ZnMgO2 (space group Pmc21), Ge_Zn, ordered alloy / DFT (r2SCAN) (remark: this charge state isn't settled) / closest germanium–oxygen distance, charge state +2 1.78 Å / off-center displacement of Ge (charge state +2) 0.01 Å / closest germanium–oxygen distance, charge state +1 1.91 Å / off-center displacement of Ge (charge state +1) 0.02 Å / closest germanium–oxygen distance, charge state 0 1.94 Å / off-center displacement of Ge (charge state 0) 0.06 Å
rutile TiO2 (space group P42/mnm), Ge_Ti / hybrid DFT (HSE06) (remark: this charge state isn't settled) / closest germanium–oxygen distance, charge state +2 1.77 Å / off-center displacement of Ge (charge state +2) 0.27 Å